DFT results

a 3-atom Fe cluster on bare wurtzite ZnO(10-10) (lowest form found, unreacted with the surface) was studied in PBEsol (remark: the same calculation in r2SCAN+rVV10 missed its lab check; rests on an intact structure that is metastable against reacting with the surface), where its Eb = [n E_adatom/slab − E_cluster/slab − (n − 1) E_slab]/n equals 1.07 eV, its E_detach (one atom to an isolated adatom) equals 1.80 eV, its E_f/atom, referenced to the bulk metal equals 2.03 eV and its per-atom atomisation energy of the adsorbed cluster into gas-phase atoms, leaving the clean slab equals 3.63 eV.
Mn_5 on F-terminated TiN(111), F filling every site of the next N layer (most stable structure located, not reacted with the substrate) was studied in PBEsol (remark: the same calculation in r2SCAN+rVV10 missed its lab check; a larger cell may hold a lower, longer shape; rests on an intact structure that is metastable against reacting with the surface; an idealized termination), where its Eb = [n E_adatom/slab − E_cluster/slab − (n − 1) E_slab]/n equals 1.70 eV, its E_detach (one atom to an isolated adatom) equals 2.69 eV, its per-atom atomisation energy of the adsorbed cluster into gas-phase atoms, leaving the clean slab equals 1.81 eV and its fragmentation energy, N → 3 + 2 atoms, both fragments adsorbed equals 3.88 eV.